First-principles data

## Al31 Bi16 Mo1 P16 (space group C2, No. 5)
r2SCAN+rVV10 results
volume: 25.4 Å³ per atom

## F6 Hf1 Hg1 (space group R$\bar{3}$, No. 148)
r²SCAN results
density: 6.29 g/cm³
energy above competing phases: 44 meV/atom
cohesive energy: 4.62 eV/atom

## Mg3Hg2Se5 (space group C2), (42-1) surface
r2SCAN+rVV10 results
surface energy: 0.49 J/m²

## Bi1 Fe1 O6 Pb1 Ti1 (space group Imm2, No. 44)
r2SCAN+U results
formation energy: -2.03 eV per atom

## Si3 Sr2 (space group Cmcm, No. 63)
r²SCAN results
volume: 24.6 Å³ per atom

## Ca2Ga2O5 (space group Ima2), Hg on Ga's site
r2SCAN, against HSE06's band edges results
defect's acceptor level, above the valence-band top: 0.75 eV
defect's deepest level, from the nearer band edge: 0.75 eV

## CdI2-type TiTe$_2$
rev-vdW-DF2 results
net magnetic moment: 0.00 μB per atom

## As1 In1 Se1 Zn1 (space group R3m, No. 160)
HSE06 results
complexity factor of the holes in HSE06: 1.4
hole mass in HSE06, in the lightest direction: 0.20 mₑ
hole mass in HSE06, in the heaviest direction: 2.09 mₑ
least vertical distance from the holes' band to the next, near its edge, in HSE06: 0.19 eV
assured complexity factor of the holes in HSE06: 1.4
assured density-of-states mass of the holes in HSE06: 0.35 mₑ

## As3 Ge1 Rh4 (space group Pm, No. 6)
r²SCAN results
net magnetic moment: 0.00 μB per atom

## Au5 Bi1 Pd6 (1 2 3) surface (space group Immm, No. 71)
RPBE results
work function: 4.81 eV

## Ge1 Ho1 Ti1 (0 0 1) surface (space group P4/nmm, No. 129)
r²SCAN results
surface energy: 0.83 J/m²

## Bi2 O6 S1 (space group C2/c, No. 15), interstitial iron atom (Fe$_{i}$)
r2SCAN, against HSE06's band edges results
defect's donor level, below the conduction-band bottom: 1.23 eV
defect's acceptor level, above the valence-band top: 3.23 eV
defect's deepest level, from the nearer band edge: 1.27 eV

## Se1 Sn1 Y2 (1 0 0) surface (space group I4$_1$/amd, No. 141)
r²SCAN results
adsorption energy of whole H2 in r2SCAN: -0.20 eV

## CaSn3 (space group Pm-3m)
r2SCAN+rVV10 results
net magnetic moment: 0.00 μB per atom

## CaNbB4 (space group P6/mmm)
PBEsol results
density: 4.76 g/cm³
energy above competing phases: -6 meV/atom
states at Fermi level: 0.34 per eV per atom

## Al7 Ta4 Zr2 (space group R$\bar{3}$m, No. 166)
r²SCAN results
remark: the magnetic order is undecided
largest atomic moment: 0.17 μB
magnetisation: 0.03 T
size of the spin polarisation at Fermi level: 15 %
lead of parallel spins over the best other order: 2 meV per magnetic atom